Calculated properties

| compound | system | theory | remark | fraction of the band's vibrational character from the assigned motion [%] |
|---|---|---|---|---|
| amorphous SiO2 surface with 4.1 OH groups per nm² | band of the symmetric Ru-C stretch of CH bonded to two C and Ru (mixed with the Ru-O stretch of OH bonded to Ru and Si; one mode per cell) at the reacting site before the step O-H* + O-Ru(C5H5)* → (O)2Ru* + CpH (earlier: RuCp2 binds at O-H and loses Cp as CpH), computational cell 1.5 nm² in area | r2SCAN+rVV10 | one small patch, and a learned potential made the glass; less sure, as it couples to atoms that were held | 43 |